cubic zinc telluride, C at the Te position by DD-RSH-CAM => C–Zn nearest-neighbour bond length for charge 0 2.01 Å, C dopant offset from the lattice site at q = 0 0.60 Å, C–Zn nearest-neighbour bond length for charge -1 2.02 Å, C dopant offset from the lattice site at q = -1 0.10 Å, C–Zn nearest-neighbour bond length for charge -2 1.98 Å, C dopant offset from the lattice site at q = -2 0.01 Å